Computed values

| formula | symmetry | method | average volume per atom [Å³ per atom] |
|---|---|---|---|
| Ta₂SrN₄ | Pnma, no. 62 | r²SCAN+rVV10 | 12.4 |
| Cu₂SiSe₃ | Cc, no. 9 | r²SCAN+rVV10 | 20.4 |